Simulation summary

Within r2SCAN+D3(BJ), CH₈N₄O₄Te [No. 2] ((100) in-plane biaxial strain of -1%) is found to have a maximum distance from N to its first-shell neighbors of 1.070 Å and a relative change in the (100) interplanar spacing of 1.742 %.
Within DFT-PBEsol, scheelite-type LuVO4 [I41/a] (+3% uniaxial strain along [110], other dimensions held) is found to have a threshold energy for strong absorption (10 per micrometer) of 3.032 eV, a reflectivity at 589 nm of 19.39 %, an optical constant n at 589 nm of 2.574, a k at 589 nm of 0.000, an optical constant n at 193 nm of 2.127 and a k at 193 nm of 1.090.
YSc₄Pt₅ intermetallic [No. 123] was studied in LAK (remark: doubtful), where its density of states N(E) averaged over approximately EF ± 0.2 eV equals 0.421 states/eV per atom.
Within DFT (r2SCAN), TiMoTaSe6 [P3m1] (remark: doubtful: it includes the strain energy of another functional's geometry) is found to have an E_f of -0.88 eV/atom.
Within DFT-PBEsol, ordered Al₀.₅In₀.₅CrO₄ [No. 164] is found to have a mean electronic dielectric constant ε∞ of 5.051 and a polarization-averaged long-wavelength refractive index of 2.247.
LiVRhTl intermetallic [No. 216] was studied in PET-OMat-S+D3(BJ) (machine-learned potential), where its lowest zone-center optical phonon frequency (negative if imaginary) equals 174.0 cm⁻¹.
Within HSE06+D3(BJ), ordered In₀.₂₅Ga₀.₇₅S [No. 160] (P = 2 GPa) is found to have a calculated band-gap energy of 2.03 eV.
Within HISS, C₁₈H₈N₄Se₂ [No. 12] (P = 1 GPa) is found to have a calculated band-gap energy of 0.00 eV.